Computed values

MACE-MPA-0 (machine-learned potential) gives Ba2ZrTiSe6 in Fm-3m a lowest zone-center optical phonon frequency (negative if imaginary) of -76.27 cm⁻¹. MACE-MPA-0 (machine-learned potential) gives Ga₄NP₂Sb in P3m1, no. 156 (+2% uniaxial strain along [1-100]) a lowest zone-center optical phonon frequency (negative if imaginary) of 41.67 cm⁻¹. SevenNet-0 (machine-learned potential) gives Mg₂LaNbO₆ in R3, no. 146 a lowest zone-center optical phonon frequency (negative if imaginary) of 115.8 cm⁻¹. SevenNet-0 (machine-learned potential) predicts that Sr2CaNi3Si6 in C2/m has a lowest zone-center optical phonon frequency (negative if imaginary) of 42.30 cm⁻¹. HSE gives KNa2P in Pmmn a lowest zone-center optical phonon frequency (negative if imaginary) of 51.46 cm⁻¹. GGA-PBEsol gives Ti₄LiCu in Cmmm, no. 65 a lowest zone-center optical phonon frequency (negative if imaginary) of 132.0 cm⁻¹. r2SCAN+rVV10 gives WSTe in P3̄m1, no. 164 a lowest zone-center optical phonon frequency (negative if imaginary) of 19.12 cm⁻¹. r²SCAN predicts that TaPd₂Al in P4/mmm, no. 123 (+2% biaxial strain in the (001) plane, other dimensions held) has a lowest zone-center optical phonon frequency (negative if imaginary) of 106.7 cm⁻¹.